compound & case & method & remark & Ni 2p3/2 BE shift from the substrate signal [eV] \\
\hline
bare NiSi(010), in the setting Pnma, whose b is the shortest axis & surface Ni atom (bonded to 5 Si, and to N of the adsorbate; 1.7 Å below the adsorbate-free surface's top heavy atom) beside reacted NO (split into N (on Ni and Si) and O (on Si)), coverage 0.89 per nm² & PBEsol ΔSCF on r²SCAN+rVV10 geometries & its lab check passed, but had no case like this; the thin slab distorts; the surface is metastable, as it has a lower form; other products may be lower & -0.46 \\